Computed values

| Compound | Space group | Method | Result |
|---|---|---|---|
| C9H9CuNO2S | P-1 | r2SCAN+rVV10 | Pugh's ratio B/G 2.57; longitudinal speed of sound 3.30 km s⁻¹; shear sound velocity 1.67 km s⁻¹; average sound velocity 1.87 km s⁻¹; T_Debye 262 K; lower limit of lattice thermal conductivity 0.82 W m⁻¹ K⁻¹ |
| Ni₂RhIr₃ | No. 15 | r2SCAN | mean Bader charge on nickel atoms 0.26 e; mean Bader charge on rhodium atoms 0.00 e; mean Bader charge on iridium atoms -0.17 e |
| MgScNpO₆ | No. 163 | r2SCAN | O quadrupolar coupling constant CQ (absolute value) 2.20 MHz; position of the highest-frequency peak in the oxygen NQR spectrum 0.626 MHz |
| NaFeInF₆ | No. 102 | r2SCAN+U | electron eff. mass (ab plane) 0.59 m_0; electron effective mass along c 0.56 m_0 |
| Ni4AgIn | F-43m | r2SCAN | net magnetic moment μ 0.27 μB per atom |
| RaMn(AsO₄)₂ | No. 12 | HSE06 | calculated Eg 3.60 eV |
| CeRhSi₃ | No. 107 | r2SCAN | elastic tensor component C11 201 GPa; elastic tensor component C12 73.4 GPa; elastic tensor component C13 79.8 GPa; elastic tensor component C33 218 GPa; elastic tensor component C44 65.8 GPa; elastic tensor component C66 63.1 GPa |
| Tl₂ReBr₂Cl₄ | No. 139 | r2SCAN+rVV10 | maximum sphere-projected spin moment 1.78 Bohr magnetons |
| Y8AsTe4Se3 | R-3m | r2SCAN+rVV10 | main component Vzz of the EFG tensor at As -0.22 ×10²¹ V/m²; As quadrupolar asymmetry parameter ηQ 0.00; As quadrupolar coupling constant CQ (absolute value) 1.68 MHz; position of the highest-frequency peak in the arsenic NQR spectrum 0.838 MHz; main component Vzz of the EFG tensor at Se 0.93 ×10²¹ V/m²; Se quadrupolar asymmetry parameter ηQ 0.78 |
| ScGeSbO6 | P42nm | r2SCAN | elastic tensor component C11 285 GPa; elastic tensor component C12 177 GPa; elastic tensor component C13 144 GPa; elastic tensor component C33 462 GPa; elastic tensor component C44 112 GPa; elastic tensor component C66 217 GPa |
| TlCu₂F₄ | No. 15 | r2SCAN+U | mean Bader charge on thallium atoms 0.89 e; mean Bader charge on copper atoms 1.06 e; mean Bader charge on fluorine atoms -0.76 e |
| NaRaCuF₆ | No. 149 | r2SCAN | distance between the nearest copper and fluorine atoms 1.90 angstrom; distance between the nearest sodium and fluorine atoms 2.25 angstrom; distance between the nearest radium and fluorine atoms 2.68 angstrom |
| Pt₅InGe | No. 123 | r2SCAN | DOS at the Fermi level (SOC included) 0.44 per eV per atom |
| ThCr2Si2 | I4/mmm | r2SCAN | ε′(633 nm) 14; optical dielectric constant (imaginary part, 633 nm) 22 |
| CaAlH5 | P21/c | r2SCAN | mean Bader charge on calcium atoms 1.53 e; mean Bader charge on aluminum atoms 2.36 e; mean Bader charge on hydrogen atoms -0.78 e |
| Y₃PTe₂ | No. 12 | r2SCAN+rVV10 | intensity reflection coefficient at 450 nm 24 %; intensity reflection coefficient at 550 nm 24 %; intensity reflection coefficient at 633 nm 20 %; intensity reflection coefficient at 650 nm 21 % |
| Sc3Ga3Al | C2/m | r2SCAN | main component Vzz of the EFG tensor at Al 1.37 ×10²¹ V/m²; Al quadrupolar asymmetry parameter ηQ 0.66; Al quadrupolar coupling constant CQ (absolute value) 4.86 MHz; position of the highest-frequency peak in the aluminum NQR spectrum 1.36 MHz |
| BaCa₂Pt₉ | No. 166 | r2SCAN | ratio of absorption cross-section to particle volume for a small sphere suspended in water at wavelengths of 400 to 700 nm 16 μm²/μm³; ratio of absorption cross-section to particle volume for a small sphere suspended in water at wavelengths of 700 to 1350 nm 4.2 μm²/μm³ |
| TiTa₂Nb | No. 216 | r2SCAN | net magnetic moment μ 0.31 μB per atom |
| Mg₄Pd₅Bi | No. 123 | r2SCAN | Pd 4d PDOS per atom integrated over occupied states 9.6; occupied Pd 4d band center relative to the Fermi level -3.05 eV; Bi 6s PDOS per atom integrated over occupied states 1.9; occupied Bi 6s band center relative to the Fermi level -10.77 eV; Bi 6p PDOS per atom integrated over occupied states 3.2; occupied Bi 6p band center relative to the Fermi level -3.67 eV |
| ordered Cs₀.₅Rb₀.₅Cl₃ | No. 10 | r2SCAN + SOC | valence-band spin-splitting energy 0.00 meV; valence-band linear Rashba/Dresselhaus spin-splitting coefficient 0.00 eV Å; spin splitting of the conduction band 0.00 meV; SOC-induced spin-splitting parameter α (conduction band) 0.00 eV Å |
| Ag₂Cr₂GeS₆ | No. 12 | r2SCAN | Ag 4d PDOS per atom integrated over occupied states 9.8; centre of gravity of the occupied Ag 4d states with respect to the top of the valence band -3.41 eV; Cr 3d PDOS per atom integrated over occupied states 4.7; centre of gravity of the occupied Cr 3d states with respect to the top of the valence band -2.00 eV; Ge 4s PDOS per atom integrated over occupied states 1.3; centre of gravity of the occupied Ge 4s states with respect to the top of the valence band -9.29 eV |
| Mn₂PS₆ | No. 162 | r2SCAN+rVV10 shifted to the HSE06 gap | RI (long-wavelength limit) 4.88; clamped-ion dielectric permittivity ε(∞) 23.8; refractive index at 589 nm 3.73; birefringence Δn at long wavelengths 2.271; birefringence (λ = 589 nm) 0.195; direct-transition absorption onset at α = 1 × 10⁴ cm⁻¹ 0.37 eV |
| Sr2Zn5Si | Cmcm | r2SCAN | DOS at EF 0.59 per eV per atom |